We ran HSE06 hybrid DFT on Lu2CrO6 in C2/c and found that its calculated electronic band gap is 2.0 eV.
We ran GGA-PBEsol on FeSi-type PtGa and found that its G-modulus is 63 GPa and its Young's modulus E is 170 GPa.
When MnTa2(P2O7)3 in P21/c is calculated with r²SCAN+U, the heat of formation is -2.6 eV per atom.
When Ba2Fe2O5 in P21 is calculated with r²SCAN+U, the calculated electronic band gap is 2.4 eV.
When monoclinic SnTe3 in P2_1 is calculated with r2SCAN meta-GGA, the net magnetic moment μ is 0.0 μB per atom.
We ran r2SCAN meta-GGA on a cubic Ni20Sn2GeB6(311) slab in Fm-3m (spin-restricted) and found that its work function φ is 4.9 eV.
When triclinic Mg3Zn8InTe12 in P1 is calculated with HSEsol, the calculated electronic band gap is 1.0 eV.
In experiments on PbLu2Se4 (Pnma), the density is 7.8206 g/cm³ (orthorhombic, calculated from X-ray cell). We ran r²SCAN+rVV10 on orthorhombic PbLu2Se4 in Pnma and found that its density ρ is 7.88 g cm⁻³, its E_hull (compound itself excluded from the hull) is 4 meV per atom and its E_coh is 4.98 eV per atom.